Computed values

tetragonal MoGe2(100) slab, 9.9 Å thick layer | SCAN+rVV10 | vacuum work function 4.78 eV